First-principles data

compound, system, theory, remark, result
gas-phase reaction Ru(dmbd)(CO)3 → Ru(dmbd)(CO)2 + CO, "dmbd: 2,3-dimethylbutadiene", rev-vdW-DF2//PBE0-D3(BJ), the same calculation in ωB97M-V missed its lab check, reaction enthalpy at 298 K 179.7 kJ/mol
clean TiN(100) surface, "reaction MoOCl4 → MoOCl3* + Cl* at a full inhibitor layer of butylphosphonic acid (bound by BuPO3H2 → PC4H10O3* + ½ H2; 5.6 per nm²), less one molecule per cell,, 1.78 nm² cell", r²SCAN+rVV10, "not checked against measurements; a product has no bond to the surface, and might desorb", reaction energy (from the separated reactants to the adsorbed products) -2.14 eV
"a-SiO2 (1 OH per 6 Si, Si36O75H6 supercell)", "one HCl molecule, at one cell's bottleneck, in a ring of 10 Si and 10 O atoms, centred 2.24 Å from the nearest atom of the undisturbed glass, closest contact H to O 2.12 Å", transition-state theory on r²SCAN+rVV10, not checked against measurements; the glass is a bond-switching model; may hold only below about 10^5 Pa; uncertain by an order of magnitude or more; a real film may be far more permeable, "log10 of the permeability in mol/(m s Pa) (that cell's, dilute gas, 25 °C) -23.7"
low-density amorphous InGaZnO4 (4.75 g/cm³), "O atom (bonded to 2 In and 1 Ga; 2.93 Å from the defect) at interstitial H (charge -1; as H on metal; nearest metals Zn at 1.7 Å, In at 1.9 Å, In at 3.4 Å, Zn at 3.5 Å and Ga at 3.5 Å)", r²SCAN, "not checked against measurements; a learned potential made the glass; usually not the lowest form at this charge; includes a lasting rearrangement of the glass; without the cell's charged background, about 0.2 eV higher per unit of positive charge; with the core hole its sign may differ", initial-state O 1s binding-energy shift (relative to its element's mean in the defect-free film) -0.19 eV; initial-state O 1s binding-energy shift (relative to the same atom without the defect) -0.30 eV
gas-phase dissociative electron attachment e⁻ + Zr(OEt)2 → Zr(OEt)⁻ + OEt, -, PBE0-D3(BJ)//ωB97X-D3(BJ), not checked against measurements; a ground state's spin is unsure; a structure keeps a stray imaginary mode, thermochemical threshold energy at 0 K 4.33 eV
"acetylacetone (enol) adsorbed on fluorinated bixbyite In2O3(111), with 3.4 bridging F per nm²", "coverage 0.56 per nm², reacted: split into C5H7O2 (on In) and H (on O), 1 O-H bond opened", rev-vdW-DF2//r²SCAN+rVV10, not checked against measurements; other products may be lower, reactive adsorption energy from the gas (negative if exothermic) -1.45 eV
gas-phase dissociative electron attachment e⁻ + GaCl(NEt2) → Ga(NEt2) + Cl⁻, -, PBE0-D3(BJ)//ωB97X-D3(BJ), not checked against measurements, thermochemical threshold energy at 0 K -0.97 eV
Si, "Mn in an interstitial position (Mn_i), in its lowest form at each charge", HSE, a charge isn't stable at this strain, transition level above the valence band top at +2% biaxial strain in the (001) plane in the most favourable orientation (+1/0) 0.835 eV
α-cristobalite SiO2(101) with 4.9 NH2 per nm², "etch step (*O)3Si(NH2) + HF(g) + NH3(g) → (*O)2SiF(NH2) + *OH + NH3(g) (HF breaking the Si-O back bond, with NH3 as the proton's relay), 1.63 nm² cell", transition-state theory on HSE06-D3(BJ)//r²SCAN+rVV10 with a CCSD(T) cluster correction, "r2SCAN+rVV10 missed its lab check on barriers; the products lie above the transition state; the surface is metastable, as it has a lower form", "log10 of the rate constant of crossing the barrier in s⁻¹ (from the adsorbed state, 25 °C) -6.1; log10 of the rate constant of crossing the barrier in s⁻¹ (from the adsorbed state, 250 °C) 1.4; log10 of the rate constant of crossing the barrier in s⁻¹ (from the adsorbed state, 600 °C) 5.5"
pristine Ru(0001), "trichloro(cyclopentadienyl)hafnium adsorbed, 1.01 nm² cell", r²SCAN+rVV10, the adsorbed molecule has a nearly broken bond, "change in the cell's dipole moment on adsorption (positive if its positive end points outward) 0.26 e Å; change in work function on adsorption -0.52 eV; zero-point correction to the adsorption energy -0.08 eV; harmonic entropy of adsorption (250 °C, 1 bar) -209 J/(mol K)"
"La–W pair (neutral atoms, isolated)", "lowest electronic state found, classical scattering by the repulsive part of the potential, by centre-of-mass energy", scalar-relativistic LDA, not checked against measurements, momentum-transfer cross section (at 100 eV) 5.39 Å²; momentum-transfer cross section (at 300 eV) 3.65 Å²; momentum-transfer cross section (at 1000 eV) 2.16 Å²; momentum-transfer cross section (at 3000 eV) 1.22 Å²
the reaction CH2* → CH* + H* on Mo/N-terminated β-Mo2N(001), -, rev-vdW-DF2, not checked against measurements, reaction energy (each species adsorbed separately) -0.59 eV